Simulation summary

With LDA, we obtain for ordered PtPdSi0.5Ge1.5 (space group Pm, #6) a mean atomic volume of 15.5 Å³ per atom.